Computed values

Q: What does r2SCAN give for thorium gallium phosphide (Th3Ga2P2) (R-3m)?
A: The shear modulus is 64 GPa and the Young's modulus is 160 GPa.

Q: What does r2SCAN give for the Mn-Ni-Zn compound Mn4Ni7Zn (P4mm)?
A: The shear modulus is 88 GPa and the Young's modulus is 224 GPa.

Task: estimate the r2SCAN result for InAl(BO3)2 (R-3).
Answer: shear modulus 107 GPa and Young's modulus 271 GPa

Q: What does r2SCAN give for Sr2La2Mn3AlSi4B12 (C2)?
A: The shear modulus is 96 GPa and the Young's modulus is 225 GPa.

Q: What does r²SCAN+U give for TiGeO4 (Cmmm)?
A: The shear modulus is 134 GPa and the Young's modulus is 338 GPa.

Task: estimate the r2SCAN result for HfZn3 (Cmcm).
Answer: shear modulus 68 GPa and Young's modulus 172 GPa

Q: What does r²SCAN+U give for lithium chromium oxide (Li3Cr4O8) (P1)?
A: The shear modulus is 81 GPa and the Young's modulus is 202 GPa.

Task: estimate the r2SCAN result for the Th-Mn-Al compound ThMn3Al2 (P6/mmm).
Answer: shear modulus 59 GPa and Young's modulus 141 GPa

Q: What does r²SCAN+U give for BaYCuFeO5 (I4/mmm)?
A: The shear modulus is 69 GPa and the Young's modulus is 177 GPa.

Task: estimate the r2SCAN result for the Mn-Cu-Sn compound Mn4Cu3Sn (R-3m).
Answer: shear modulus 43 GPa and Young's modulus 112 GPa

Task: estimate the r2SCAN result for the Mn-Ir-Pt compound Mn2IrPt (P4/mmm).
Answer: shear modulus 107 GPa and Young's modulus 271 GPa

Q: What does r2SCAN give for AcAgAlNbO6 (R3)?
A: The shear modulus is 94 GPa and the Young's modulus is 244 GPa.

Task: estimate the r2SCAN result for the Mn-Ni-Pt compound Mn4NiPt3 (I4/mmm).
Answer: shear modulus 95 GPa and Young's modulus 242 GPa

Q: What does r2SCAN give for scandium chromium silicide (ScCrSi) (P4/nmm)?
A: The shear modulus is 65 GPa and the Young's modulus is 159 GPa.

Task: estimate the r2SCAN result for lanthanum zinc oxide (La2ZnO2) (I4/mmm).
Answer: shear modulus 22 GPa and Young's modulus 58 GPa

Q: What does r2SCAN give for the Ti-Nb-V-In compound TiNbVIn (F-43m)?
A: The shear modulus is 56 GPa and the Young's modulus is 147 GPa.

Task: estimate the r²SCAN+U+rVV10 result for CdMnGeO4 (Pnma).
Answer: shear modulus 42 GPa and Young's modulus 113 GPa

Task: estimate the r2SCAN result for the Mn-Rh-Pt compound Mn2RhPt (I4/mmm).
Answer: shear modulus 84 GPa and Young's modulus 214 GPa

Q: What does r2SCAN give for MgB8H6 (C2/m)?
A: The shear modulus is 12 GPa and the Young's modulus is 30 GPa.

Task: estimate the r2SCAN result for Fe11Si5 (Pm-3m).
Answer: shear modulus 106 GPa and Young's modulus 276 GPa

Task: estimate the r2SCAN result for Na2SnTeO6 (P2_1/c).
Answer: shear modulus 96 GPa and Young's modulus 236 GPa

Task: estimate the r²SCAN+rVV10 result for the Fe-Pd-Al compound FePdAl2 (Fm-3m).
Answer: shear modulus 84 GPa and Young's modulus 210 GPa

Q: What does r2SCAN give for CsCl-type ScPt?
A: The shear modulus is 43.1 GPa and the Young's modulus is 118 GPa.

Task: estimate the r2SCAN result for Ca2Ag(PO4)2 (P-1).
Answer: shear modulus 30 GPa and Young's modulus 79 GPa